DFT results

Sc4AsTe3 in Cmmm by Meep, on r²SCAN+rVV10 → wire-grid extinction ratio at 193 nm 25.7 dB, wire-grid transmittance at 193 nm 28 %
Te3Tm2 in Fddd by Meep, on r²SCAN+rVV10 with the gap of HSE06 → wire-grid extinction ratio at 193 nm 25.0 dB, wire-grid transmittance at 193 nm 29 %
MgNa2O4Si in Pc by Meep, on r²SCAN with the gap of HSE06 → wire-grid extinction ratio at 193 nm 0.4 dB, wire-grid transmittance at 193 nm 94 %
O4SbSc in Cmmm by Meep, on r²SCAN+rVV10 with the gap of HSE06 → wire-grid extinction ratio at 193 nm 6.4 dB, wire-grid transmittance at 193 nm 63 %
Ba2P4SrZn2 in C2/m by Meep, on r²SCAN with the gap of HSE06 → wire-grid extinction ratio at 193 nm 19.7 dB, wire-grid transmittance at 193 nm 29 %
CaCuN in P4_2/mmc, gap: HSE06, wavelength: 193, period: 100, width: 30, height: 150 by an index that was given by hand (remark: with an index that was given by hand) → wire-grid extinction ratio at 193 nm 18.6 dB, wire-grid transmittance at 193 nm 27 %, film's refractive index n at 193 nm 1.57, film's extinction coefficient k at 193 nm 1.44
O4RuZn in P2/c by Meep, on r²SCAN with the gap of HSE06 → wire-grid extinction ratio at 193 nm 50.2 dB, wire-grid transmittance at 193 nm 28 %
GeSiO4 in I-4 by Meep, on r²SCAN with the gap of HSE06 → wire-grid extinction ratio at 193 nm 0.1 dB, wire-grid transmittance at 193 nm 97 %
Cu3Li2 in P-1 by Meep, on r²SCAN → wire-grid extinction ratio at 193 nm 1.8 dB, wire-grid transmittance at 193 nm 15 %
Sc4O in Cmm2, gap: HSE06, wavelength: 193, period: 100, width: 30, height: 150 by Meep, on r²SCAN → wire-grid extinction ratio at 193 nm 18.3 dB, wire-grid transmittance at 193 nm 27 %
CuFNbO3 in P-1 by Meep, on r²SCAN+U with the gap of HSE06 → wire-grid extinction ratio at 193 nm 27.8 dB, wire-grid transmittance at 193 nm 26 %
AlC2GeV4 in P-6m2, gap: HSE06, wavelength: 193, period: 100, width: 30, height: 150 by Meep, on r²SCAN → wire-grid extinction ratio at 193 nm 23.6 dB, wire-grid transmittance at 193 nm 39 %
B2 ScZn, gap: HSE06, wavelength: 193, period: 100, width: 30, height: 150 by Meep, on r²SCAN → wire-grid extinction ratio at 193 nm 19.1 dB, wire-grid transmittance at 193 nm 38 %
CuFe2V3O12 in P-1, gap: HSE06, wavelength: 193, period: 100, width: 30, height: 150 by Meep, on r²SCAN+U with the gap of HSE06 → wire-grid extinction ratio at 193 nm 35.0 dB, wire-grid transmittance at 193 nm 28 %
Al9B2CrO18 in P1 by Meep, on r²SCAN+U with the gap of HSE06 → wire-grid extinction ratio at 193 nm 0.1 dB, wire-grid transmittance at 193 nm 96 %
InSbSe in Pm by Meep, on r²SCAN+rVV10 with the gap of HSE06 → wire-grid extinction ratio at 193 nm 19.2 dB, wire-grid transmittance at 193 nm 30 %
Bi2Ge2S5 in P-3m1 by Meep, on r²SCAN+D4 with the gap of HSE06 → wire-grid extinction ratio at 193 nm 8.2 dB, wire-grid transmittance at 193 nm 25 %
BiSc3Te2 in Immm by Meep, on r²SCAN+rVV10 → wire-grid extinction ratio at 193 nm 24.7 dB, wire-grid transmittance at 193 nm 28 %
stannite-type CuGaSe4Zn2, gap: HSE06, wavelength: 193, period: 100, width: 30, height: 250 by Meep, on r²SCAN with the gap of HSE06 → wire-grid extinction ratio at 193 nm 52.1 dB, wire-grid transmittance at 193 nm 8 %
Ac6IrO12 in R-3 by Meep, on r²SCAN with the gap of HSE06 → wire-grid extinction ratio at 193 nm 21.4 dB, wire-grid transmittance at 193 nm 34 %
DyAuIn in P-62m, gap: HSE06, wavelength: 193, period: 100, width: 30, height: 150 by Meep, on PBEsol → wire-grid extinction ratio at 193 nm 14.1 dB, wire-grid transmittance at 193 nm 26 %
Bi2NdPd in P4/nmm by Meep, on r²SCAN+rVV10 → wire-grid extinction ratio at 193 nm 18.3 dB, wire-grid transmittance at 193 nm 29 %
O18SrV13 in P1 by Meep, on r²SCAN+U with the gap of HSE06 → wire-grid extinction ratio at 193 nm 11.9 dB, wire-grid transmittance at 193 nm 51 %
C2V5 in C2/c by Meep, on r²SCAN → wire-grid extinction ratio at 193 nm 22.6 dB, wire-grid transmittance at 193 nm 34 %